Simulation summary

Compound	Space group	Case	Functional	Result
WTiV2O8	Cmmm	-	DFT (r2SCAN)	mean density of states in a window of roughly ±0.4 eV centred on E_F 0.349 states/eV per atom; spin polarization near the Fermi level 74.30 %; largest atomic spin magnetic moment 1.495 μ_B
TaNbAsP	Imm2	-3% biaxial strain in the (001) plane	DFT (PBEsol)	mean density of states in a window of roughly ±0.2 eV centred on E_F 0.150 states/eV per atom; ⟨v_F⟩ 3.820 10⁵ m/s
MoCrN2	No. 164	+1% biaxial strain in the (0001) plane	DFT (PBEsol)	out-of-plane strain normal to (0001) -0.540 %
In4GaBi5	R3m	+0.75% biaxial strain in the (0001) plane	DFT (PBE)	out-of-plane strain normal to (0001) -0.535 %